When interstitial H near the interface of amorphous HfO2 on amorphous SiO2 (0.7 Å into the amorphous SiO2 from interface 2, bonded to 1 O at charge +1, bonded to 1 Hf at charge -1, Fermi level at the VBM of amorphous HfO2, against H2 molecules) is calculated with r²SCAN (remark: one site in one model; its depth differs with its charge; not checked against measurements), the formation energy (charge +1) is -2.32 eV and the formation energy (charge -1) is 3.53 eV. We ran rev-vdW-DF2 on cyclo[C(C(CH3)2)CHCHC(CH3)CHCH] adsorbed on Ru(0001) (remark: this method missed its lab check) and found that its formation energy (against CH4(g) and H2(g)) is 5.83 eV. We ran rev-vdW-DF2 on AlCl2 adsorbed on Ir(111) (remark: this method missed its lab check) and found that its formation energy (against Al(s), HCl(g) and H2(g)) is -4.17 eV. When acac adsorbed on Si-terminated PtSi(011) (axes b < a < c) (acac: acetylacetonate) is calculated with optB88-vdW//rev-vdW-DF2 (remark: the same calculation in rev-vdW-DF2 missed its lab check), the formation energy (against CH4(g), H2O(g) and H2(g)) is 3.16 eV.